Computed values

BaAu2GeSeS3 [P1] / r2SCAN+rVV10 / formation energy per atom: -0.8 eV/atom
copper scandium telluride (CuScTe2) [P2/m] / r2SCAN+rVV10 / volume-normalized absorption cross section of a small nanosphere in water (400–700 nm): 11 μm²/μm³ / volume-normalized absorption cross section of a small nanosphere in water (700–1350 nm): 2.9 μm²/μm³
ordered BaZr0.125Ti0.875O3 [I4mm] / r²SCAN / Ba 5p electron count per atom (filled states): 5.9 / centroid of the occupied Ba 5p PDOS (E_VBM = 0): -10.28 eV / Zr 4d electron count per atom (filled states): 1.9 / centroid of the occupied Zr 4d PDOS (E_VBM = 0): -3.20 eV / Ti 3d electron count per atom (filled states): 2.0 / centroid of the occupied Ti 3d PDOS (E_VBM = 0): -3.00 eV
barium iridium gallium germanide (BaIr2GaGe) [I4mm] / r²SCAN / zz component of the Ba electric-field-gradient tensor in its principal axis system: -18.0 ×10²¹ V/m² / (Vxx − Vyy)/Vzz at the Ba site: 0.00 / size of the Ba NMR quadrupolar coupling CQ: 102 MHz / highest ν_NQR(Ba): 51.2 MHz / zz component of the Ga electric-field-gradient tensor in its principal axis system: 6.03 ×10²¹ V/m² / (Vxx − Vyy)/Vzz at the Ga site: 0.00
intermetallic Cu3Au3Al2 [Pmmm] / r²SCAN / worst-axis ρ0λ: 9.61 ×10⁻¹⁶ Ω m²
strontium platinum germanide (Sr3Pt2Ge4) [C2/m] / r²SCAN / reflectivity (450 nm): 43 % / reflectivity (550 nm): 46 % / reflectivity (633 nm): 41 % / reflectivity (650 nm): 41 %
K5Ce2(SO4)6·H2O [Cc] / r2SCAN+U / N_5d(EF) of Ce in states/(eV·Ce atom): 0.015 / N_4f(EF) of Ce in states/(eV·Ce atom): 5.17 / N_1s(EF) of H in states/(eV·H atom): 0.00 / N_3p(EF) of S in states/(eV·S atom): 0.001 / N_2p(EF) of O in states/(eV·O atom): 0.016
nickel rhodium arsenide (NiRh3As2) [Ibam] / r²SCAN / reflectivity (450 nm): 49 % / reflectivity (550 nm): 49 % / reflectivity (633 nm): 51 % / reflectivity (650 nm): 52 %
intermetallic Zr5Fe4Ag [P4/mmm] / r²SCAN / zz component of the Ag electric-field-gradient tensor in its principal axis system: -3.98 ×10²¹ V/m² / (Vxx − Vyy)/Vzz at the Ag site: 0.00
CsZn2In2F7 [R32] / r²SCAN / average Bader charge of Cs: 0.93 e / average Bader charge of Zn: 1.46 e / average Bader charge of In: 0.84 e / average Bader charge of F: -0.79 e
tantalum aluminum boride (Ta2AlB6) [P6/mmm] / r²SCAN / Ta 5d electron count per atom (filled states): 4.0 / mean energy of the filled tantalum 5d states measured from the Fermi level: -5.05 eV / Al 3p electron count per atom (filled states): 1.4 / mean energy of the filled aluminum 3p states measured from the Fermi level: -9.29 eV / B 2p electron count per atom (filled states): 2.6 / mean energy of the filled boron 2p states measured from the Fermi level: -6.76 eV
RbYS2 [R-3m] / r2SCAN+rVV10 / Rb 4p electron count per atom (filled states): 6.0 / centroid of the occupied Rb 4p PDOS (E_VBM = 0): -10.10 eV / Y 4d electron count per atom (filled states): 1.7 / S 3p electron count per atom (filled states): 5.0 / centroid of the occupied S 3p PDOS (E_VBM = 0): -1.39 eV
thallium manganese chloride (Tl3MnCl5) [I4/mcm] / r2SCAN+U+rVV10 / Tl 6s electron count per atom (filled states): 1.9 / centroid of the occupied Tl 6s PDOS (E_VBM = 0): -3.34 eV / Tl 6p electron count per atom (filled states): 0.8 / Mn 3d electron count per atom (filled states): 5.2 / centroid of the occupied Mn 3d PDOS (E_VBM = 0): -3.02 eV / Cl 3p electron count per atom (filled states): 5.5
calcium iridium arsenide (CaIrAs) [I41md] / r²SCAN / average Bader volume per Ca atom: 13.4 Å3 / average Bader volume per Ir atom: 27.1 Å3 / average Bader volume per As atom: 22.4 Å3
Rb5Te2Br2 [Cmce] / r2SCAN+rVV10 / total magnetic moment per atom: 0.1 μB/atom
mercury thallium antimonide (Hg2Tl6Sb) [P-62m] / r²SCAN / average Bader volume per Hg atom: 30.5 Å3 / average Bader volume per Tl atom: 30.6 Å3 / average Bader volume per Sb atom: 31.7 Å3
chromium americium oxide (CrAmO3) [Pnma] / HSE06 / calculated E_gap: 2.8 eV
ordered V3W1.5Mo0.5 [P21/m] / r²SCAN / magnetic moment at the Mo site: -0.05 μB
intermetallic Sc2Zn3Ga [Fmmm] / r²SCAN / total magnetic moment per atom: 0.1 μB/atom
intermetallic LaTiPt2Zn [I-4m2] / r²SCAN / mean atomic volume: 20 Å3/atom
intermetallic Sr3Ag2Sn3 [Cmcm] / r²SCAN / Drude plasma frequency: 2.81 eV / √⟨v_F²⟩: 4.45 ×10⁵ m/s / resistivity–mean free path product (ρλ): 29.5 ×10⁻¹⁶ Ω m² / minimum plasma frequency: 2.14 eV / largest principal plasma frequency: 3.59 eV / ρλ product along the best axis: 18.6 ×10⁻¹⁶ Ω m²
NiCu2P [R3m] / r²SCAN (remark: metallic, and in good metals electrons carry most of the heat) / ratio of bulk to shear moduli (K/G): 3.64 / P-wave velocity VP: 5.26 km/s / vt: 2.36 km/s / mean sound speed: 2.66 km/s / Debye temperature TD: 345 K / minimal lattice thermal conductivity (k_min): 1.1 W/(m K)
Sr2Rh4Bi3 [Cmce] / r²SCAN / Rh 4d electron count per atom (filled states): 8.6 / mean energy of the filled rhodium 4d states measured from the Fermi level: -2.00 eV / Bi 6s electron count per atom (filled states): 1.7 / mean energy of the filled bismuth 6s states measured from the Fermi level: -11.47 eV / Bi 6p electron count per atom (filled states): 3.4 / mean energy of the filled bismuth 6p states measured from the Fermi level: -3.52 eV
intermetallic Ta3Zn4 [I4/mmm] / r²SCAN / worst-axis ρ0λ: 28.9 ×10⁻¹⁶ Ω m²